Simulation summary

compound	case	method	smallest F-Ru spacing around the F solute [Å]	F solute charge from Bader analysis [e]	atomic volume of the F solute (Voronoi) [Å3]
hcp Ru (11-22)[1-100] symmetric tilt grain boundary containing F	most favorable segregation site, 1 solute per 0.95 nm²	DFT (r2SCAN)	2.10	-0.70	14.1